Calculations on Tc replacing Si in beta-Si3N4 in P6_3/m, hexagonal (minimum-energy configuration at every charge state) with DFT-HSE06 (remark: the supercell may bias an open shell's anisotropy; not checked against measurements) yield a lowest principal value of the defect elastic dipole, q = +1, Fermi energy at the valence-band maximum (expansion positive) of 5.4 eV, a middle eigenvalue of the elastic dipole tensor, charge state +1, EF at the valence band maximum (positive for lattice expansion) of 13.0 eV and a highest elastic dipole principal value for the defect with charge +1, Fermi level at the top of the valence band (expansion positive) of 13.6 eV.
With harmonic transition-state theory on rev-vdW-DF2, we obtain for Ir(C2H5)(CO)3* + H* → Ir(CO)3* + C2H6* on Ir(111) (remark: this method missed its lab check on barriers; the barrier may be far too high, as the path may not begin at the reactant's lowest pose; only an estimate, as no saddle converged) a log10 of the reverse reaction rate per site in s⁻¹ at unit coverages and 300 °C of 2.6.
With r2SCAN+rVV10, we obtain for the reaction [S]* + Hf(OtBu)4 → OtBu* + [S]Hf(OtBu)3* (Hf(OtBu)4 = tetrakis(tert-butoxo)hafnium) at a full inhibitor layer of butanethiol (bound by BuSH → C4H9* + S* + ½ H2; 2.7 per nm²) on bare W(110) (1.48 nm² cell) a r‡(Hf–S) for the reacting atoms of 2.82 Å, a r‡(Hf–O) for the reacting atoms of 2.72 Å and a r‡(O–W) for the reacting atoms of 2.18 Å.
Calculations on bismuth-doped 3C-SiC (F-43m) with [Bi_Si] = 7.6×10²⁰ cm⁻³ (1.56% of that sublattice) (non-SOC calculation, ordered array of neutral impurities, host at its undoped r2SCAN lattice constants) with TASK on r2SCAN geometries (remark: the same calculation in HSE06 missed its lab check) yield a Fermi energy EF above the valence-band maximum (VBM) of 2.428 eV, an optical (conductivity) effective mass of electrons of 0.325 m_e and an intraband plasma frequency of 1.79 eV.
Calculations on an O vacancy (charge +1; the missing O was bonded to 2 Ga and 1 Zn; nearest metals Ga at 1.7 Å, Ga at 2.9 Å, Zn at 3.0 Å, Ga at 3.0 Å and Ga at 3.7 Å) in amorphous Ga-Zn oxide (Ga:Zn = 1:1) with HSE06 on r2SCAN geometries (remark: not checked against measurements; a learned potential made the glass; this form is never the stable one in HSE06) yield a standard deviation of the full EPR spectrum due to In, Ga and H hyperfine splittings of 143.9 mT, an rms EPR linewidth ΔB_rms (whole pattern, In, Ga and H hyperfine structure, top-contributing nucleus left out) of 3.3 mT and a spin-density participation ratio normalised to a cell of about 160 atoms of 0.017.
Calculations on gaseous BH2(OEt) with PBE0-D3(BJ) yield an electric dipole moment of 1.76 D, a HOMO energy level of -8.53 eV, a calculated E_gap (HOMO-LUMO) of 8.07 eV, an E_ZPE of 242.4 kJ/mol, a standard molar entropy at 298 K of 303 J/(mol K) and a harmonic IR peak position of the most intense band of 2645 cm⁻¹.
Calculations on gaseous ZnFBr (name: bromofluorozinc) with ωB97M-V//ωB97X-D3(BJ) yield a contribution of zinc 4s atomic orbitals to the molecular orbital holding the excess electron in the relaxed anion of 57 %, a contribution of bromine 4p atomic orbitals to the molecular orbital holding the excess electron in the relaxed anion of 15 %, a contribution of fluorine 2p atomic orbitals to the molecular orbital holding the excess electron in the relaxed anion of 6 %, a fraction of the excess-electron orbital not spanned by the occupied free-atom shells at the anion equilibrium geometry of 18 % and a root-mean-square (RMS) radius of the orbital occupied by the extra electron in the geometry-optimized anion of 2.1 Å.
Calculations on the reaction AlMe3 → AlMe2* + Me* (AlMe3 = trimethylaluminium) at a full inhibitor layer of aniline (bound by aniline + OH* → C6H6N* + H2O; 4.5 per nm²), less one molecule per cell, on amorphous Al2O3 with 7.2 OH per nm² (1.11 nm² cell) with HSE06-D3(BJ)//r2SCAN+rVV10 (remark: not checked against measurements; one patch of a glass that a learned potential made; the slab has a lower form) yield a ΔE‡ relative to the separated reactants of -0.57 eV, a reaction barrier from the adsorbed state of 0.42 eV, an increase in TS energy caused by the inhibitor, relative to the uninhibited surface, each at its best site of 0.76 eV and an adsorbed-product state energy with respect to the isolated reactants of -1.22 eV.
Calculations on pseudomorphic Au/Zn(0001) (3 atomic layers) with r2SCAN+rVV10 yield a work function of 5.34 eV, a d_min between first-ML atoms and substrate Zn of 2.77 Å, a q_Bader per atom (first layer) of -0.08 e, an unsigned Hirshfeld spin moment per atom in the outermost layer of 0.00 μB and a d-band center (εd) of the topmost layer relative to EF of -4.09 eV.
Calculations on a pair of neutral Ca and I atoms in vacuum (classical trajectories on the repulsive branch of the lowest potential curve found, I impinging on stationary Ca, laboratory impact energy) with scalar-relativistic r2SCAN (remark: not checked against measurements) yield a nuclear stopping cross-section Sn(E) at E = 417 eV of 774 eV Å², a nuclear stopping cross-section Sn(E) at E = 1250 eV of 1360 eV Å², a nuclear stopping cross-section Sn(E) at E = 4166 eV of 2230 eV Å² and a nuclear stopping cross-section Sn(E) at E = 12499 eV of 3320 eV Å².
Calculations on SiGe (F-43m) with In replacing 3.7% of the Ge atoms (8.7×10²⁰ cm⁻³) (ordered alloy, neutral dopants in a periodic supercell, undoped r2SCAN lattice parameters, without SOC) with LAK on r2SCAN geometries (remark: not checked against measurements) yield an energy separation of the L valley from the lowest conduction band minimum in the undoped crystal of 0.451 eV and a shift of the L-point conduction band valley relative to EC after doping of 0.001 eV.
Calculations on the aqueous conversion of [Sb(C2H3O2)(OH)2(H2O)] (seesaw, singlet, ligand bound by 1 carboxyl O) to [Sb(C2H4O2)(OH)3] (seesaw, singlet, ligand bound by 1 carboxyl O, protonated at carboxyl O) (balanced by liquid water; ligand, in any protonation state: acetate) with LC-ωPBE-D3(BJ)/SMD//B3LYP-D4 with no outer waters (remark: not checked against measurements) yield a standard Gibbs energy change at 25 °C of 4.0 kJ/mol.
With HSE06 on r2SCAN geometries, we obtain for an O atom (bonded to 2 In and 1 Ga; to 2 In, 1 Ga and 1 Zn without the defect; 3.16 Å from the defect) at an O vacancy holding one H (charge +1; as H on metal; the missing O was bonded to 1 In, 1 Ga and 2 Zn; nearest metals Zn at 1.7 Å, Zn at 1.8 Å, Ga at 2.1 Å, In at 3.0 Å and Zn at 3.2 Å) in non-crystalline InGaZnO4 formed by cooling at 3 kelvin per picosecond (remark: such values missed their lab check; a learned potential made the glass; includes a lasting rearrangement of the glass) a ¹⁷O NMR quadrupolar coupling parameter C_Q of 4.93 MHz.
With DFT-PBEsol, we obtain for the band of the rock of NH2 bonded to Hf and Si (one mode per cell) at the reacting site after the step N-H* + HfCl4 → N-HfCl3* + HCl on dimerized Si(100)-(2×1) slab with one Si–NH2 and one Si–H bond per dimer (all Si–NH2 on the same side of the row) (A_cell = 1.2 nm²) (remark: the product may have lower forms) a vibrational frequency in the harmonic approximation of 543 cm⁻¹.
Calculations on Rh(CH2CHCH2)(CO)(ads) → Rh(CO)(ads) + CH2CHCH2(ads) on Rh(111) with rev-vdW-DF2 (remark: this method missed its lab check; DFT didn't follow the whole path) yield an activation energy (Ea) relative to the adsorbed reactant state of 0.22 eV.
Calculations on Sb replacing Ge in GeSi3 in P-4m2, tetragonal (ordered compound, μi set to the pure elements) with DFT-HSE06 (remark: not checked against measurements) yield a defect formation energy with EF halfway between the VBM and CBM of 0.61 eV, a preferred defect charge q with the electron chemical potential at mid-gap of 1 e and a charge-state +1 formation energy (EF at the VB maximum) of 0.15 eV.
Calculations on a vacancy of Hf next to a vacancy of O in HfSiO4 in I41/amd (in its lowest form at each charge) with DD-r2SCAN (remark: not checked against measurements) yield a lowest principal value of the defect elastic dipole, q = -2, Fermi energy at the valence-band maximum (expansion positive) of 8.0 eV, a middle eigenvalue of the elastic dipole tensor, charge state -2, EF at the valence band maximum (positive for lattice expansion) of 11.4 eV and a highest elastic dipole principal value for the defect with charge -2, Fermi level at the top of the valence band (expansion positive) of 25.1 eV.
With r2SCAN+rVV10, we obtain for the reaction P-O + H2O → P-OH + H-O of one molecule with one P-O bond in BPSG dielectric containing three boron and two phosphorus atoms per 14 silicon atoms (represented by Si28B6P4O75) (for cleavage of one typical 1.56 Å bond between the P under attack (bound to 4 O) and the departing O (bound to 1 P and 1 Si, bond angle 147°)) (remark: this method missed its lab check on reaction energies; the glass is a bond-switching model) a ΔrG at 25 °C and gas partial pressures of 1 bar each of 0.03 eV, a ΔrG at 400 °C and gas partial pressures of 1 bar each of 0.66 eV and a ΔrG at 900 °C and gas partial pressures of 1 bar each of 1.48 eV.
Calculations on H-covered bixbyite In2O3(111) (6.8 H/nm², initially bare) (A = 1.78 nm² per surface cell) with r2SCAN+rVV10 (remark: a rebuilt layer, which a real surface needn't reach; electrons probably enter the slab's conduction band, so it's sensitive to the cell and method; from a provisional projection) yield a baseline mean ICOHP per surviving In–O back bond, prior to modification, surface In that goes on to bond 1 added H of -3.79 eV and a back-bond strength as mean ICOHP after modification, intact In–O bonds of surface In bonded to 1 added H of -3.07 eV.
With ωB97M-V/SMD//B3LYP-D4, we obtain for the first transition state in the aqueous oxidation of the Ge-Si bond of GeH2(OH)-SiH3 (a cluster model of SiGe) by HO2⁻ (3 further explicit waters, etchant at 1 mol/L, multistep oxidation; at this point: Si-O forms and H transfer) a Ge-Si Wiberg bond order (bond to the leaving group) of 0.97, a central Ge atomic charge (IAO) of 0.64 e and an IAO atomic charge on the departing Si atom of 0.44 e.
With ωB97X-D3(BJ), we obtain for gaseous InMe(OH)⁺ (singlet, cation of: hydroxo(methyl)indium) a zero-point vibrational energy of 1.339 eV, a lowest normal-mode frequency (harmonic) of 105 cm⁻¹ and a maximum harmonic wavenumber ν̃_max of 3862 cm⁻¹.
With scalar-relativistic r2SCAN, we obtain for an isolated pair of neutral Ni and Sn atoms (lowest electronic state found, spin-unrestricted) a number of unpaired electrons (nα − nβ) at r = 0.3 Å of 0.00, a number of unpaired electrons (nα − nβ) at r = 0.35 Å of 2, a number of unpaired electrons (nα − nβ) at r = 0.4 Å of 0.00, a number of unpaired electrons (nα − nβ) at r = 0.45 Å of 2, a number of unpaired electrons (nα − nβ) at r = 0.5 Å of 2 and a number of unpaired electrons (nα − nβ) at r = 0.6 Å of 2.
With ωB97X-D3(BJ), we obtain for gaseous Si(NMe2)2(OEt)⁻ (singlet, anion of: bis(dimethylamido)(ethoxo)silicon) a zero-point vibrational energy of 6.381 eV.
Calculations on a Si₂O≡Si• centre near the interface of SiO2 on Si0.75Ge0.25(001) pseudomorphically strained to Si (0.7 Å into the Si0.75Ge0.25 from interface 2, total charge 0, reaction: Si• + HF → Si-F + H) with HSE06 + transition-state theory with a kT/h prefactor (remark: one path at one site in one model; the released atom ends up bonded, not free; not checked against measurements) yield a log10 of the forward rate constant (s⁻¹) from the ZPE-corrected barrier at 125 °C of 3.8, a log10 of the forward rate constant (s⁻¹) from the ZPE-corrected barrier at 400 °C of 7.7, a decadic logarithm of the ZPVE-corrected rate constant of the reverse reaction in s⁻¹ at 125 °C of -6.8 and a decadic logarithm of the ZPVE-corrected rate constant of the reverse reaction in s⁻¹ at 400 °C of 1.5.